Calculated properties

Crystal & Symmetry & Case & Functional & Remark & Result & experimental value \\
\hline
Ti3MoSi2C6(100) surface & #5 & t_film = 9.7 Å & GGA-PBEsol & - & E_surf 1.60 J m⁻² & - \\
indium monosulfide & #12 & two-dimensional (2D) nanosheet, 3-layer slab & LDA & - & calculated VBM–CBM gap 1.72 eV & bulk InS (orthorhombic, Pnnm): band gap = 1.9 eV \\
lithium titanium silicate & #129 & neutral Si vacancy, simulation box of 36 atoms & GGA-PBEsol & - & net spin magnetic moment per cell 4 Bohr magnetons; maximum local spin moment 0.739 Bohr magnetons & - \\
SiPb & #186 & Ge on the Pb site, sublattice concentration 1/18 & LDA & - & N(E) within ~0.4 eV of E_F 0.086 states/eV per atom & - \\
HfS3 & P21/m & sheet, 1 layer & PBE+D3(BJ) & - & E_f -1.31 eV atom⁻¹ & - \\
ordered In0.75Al0.125Ga0.125Te0.875S0.125 & #8 & - & rVV10 & doubtful: it includes the strain energy of another functional's geometry & E_f -0.33 eV atom⁻¹ & - \\
SnPbSTe(010) surface & #8 & t_film = 4.4 Å & r²SCAN & - & valence band maximum below the vacuum level 4.89 eV & - \\
Zr2IrAuSn2(11-20) surface & #160 & t_film = 9.0 Å & LDA & - & work function Φ 4.41 eV & - \\